(010)-oriented K₂PbSSe surface [P2₁/m], 10.8 Å film by DFT-HSE06 → computed E_g 2.11 eV
InS₃Sc [Cmc2₁], 2D sheet, 1 layer by DFT (LDA) → direction-averaged hole mass m_h (harmonic mean) 0.371 mₑ
Ca₂Cu₃Ge₄Zn [P4̄m2], Cu_Ge[0] defect (site 2 of 3), 30-atom cell by DFT-r2SCAN → mean outward displacement of first-shell atoms from the defect site 0.019 angstrom, maximum host-atom displacement Δr_max 0.105 angstrom
As₂GaIn₅Sb₄ [C2] by r2SCAN+D3(BJ)-ATM → formation energy -0.25 eV atom⁻¹
(001)-oriented Al₈Ir₂V surface [Immm], 5.5 Å film by TM → E_vac − E_F 4.53 eV
Co₄MoRh₂W [Amm2], Co_W[0] defect, 32-atom cell, from the pure elements by r2SCAN+rVV10 (remark: doubtful: it includes the strain energy of another functional's geometry) → formation energy E_f 0.77 eV
(101)-oriented Ag₂Ca₃Zn surface [P4/mmm], 10.3 Å film by DFT-HSE06 → computed E_g 0.00 eV
Mn4AuC2As [P-6m2] by DFT-PBEsol (remark: without LO-TO splitting) → maximum zone-center phonon frequency (no LO-TO splitting) 635 cm-1
As₃Ga₃Sc₁₀ [P6̄2m], Ti_Sc defect (next to 3 As, 3 Ga and 2 Sc), 5% Ti by DFT (LDA) (remark: doubtful: the average over energy may be far from the value at the Fermi level itself, and can even change the other way) → density of states within about 0.4 eV of the Fermi energy 0.824 states/eV per atom
Nb₄NiP [P4/mcc], Oᵢ[0] defect, 24-atom cell, from the pure elements by DFT-r2SCAN → formation energy E_f -2.22 eV
Se₈Sn₂TiV [P1], I_Se defect (site 6 of 8), 1 in 16 by rVV10 → density of states within about 0.4 eV of the Fermi energy 0.478 states/eV per atom, spin polarization around the Fermi energy 25.97 %, total magnetic moment per cell 2.126 μB, maximum atom-resolved spin moment 1.176 μB
Ag₂Pt₄S₃Se₃ [P3m1] by SOGGA → Hill shear modulus 24.16 GPa, Young's modulus (Voigt–Reuss–Hill average) 65.36 GPa, maximum zone-centre vibrational frequency of the computational cell 343.4 cm-1, formation energy referenced to the P3̄m1 phases of Pt₂AgSe₃ and Pt₂AgS₃ 7.752 meV per atom, isotropic Poisson ratio (VRH) 0.353, isotropic aggregate V_P 3.274 km s⁻¹
hexagonal zirconium monoxide, P_O defect, 1 in 18 by DFT-r2SCAN → a 5.371 angstrom, c 3.185 angstrom, average distance from the impurity site to the 5 nearest atoms 2.411 angstrom, lattice volume change on a per-atom basis 3.302 %
CoFe₄Ni₂Pd [Pm], V_Ni[0] defect (site 4 of 4), 48-atom cell by DFT-PBEsol → density of states within about 0.4 eV of the Fermi energy 0.851 states/eV per atom, spin polarization around the Fermi energy -54.80 %, total magnetic moment per cell 84.77 μB, maximum atom-resolved spin moment 2.822 μB
BaSe₃W₃ [P6₃/m] by DFT (LDA) (remark: doubtful: it includes the strain energy of another functional's geometry) → formation energy -0.65 eV atom⁻¹
(100)-oriented I₅Na₄Tl surface [Immm], 9.1 Å film by DFT-HSE06 → computed E_g 3.61 eV